Simulation summary

Task: estimate the PBEsol result for the Ta-decorated bcc Mo Σ3(110) twist GB (A = 0.84 nm² per solute) (remark: the same calculation in r2SCAN missed its lab check).
Answer: min E_seg vs. substitutional solute in bulk Mo (E_seg < 0: segregation favored) 0.06 eV

Q: What does PBEsol give for Al at the coincidence interface of Mo(110) with TiN(001) (one solute atom per 0.84 nm², matched at 12:10 surface cells, rotated by 26.2°, TiN strained by -1.9% and -4.1%) (remark: not checked against measurements; an idealized interface, with no sites tried inside the TiN)?
A: The min E_seg vs. substitutional solute in bulk Mo (E_seg < 0: segregation favored) is 0.01 eV.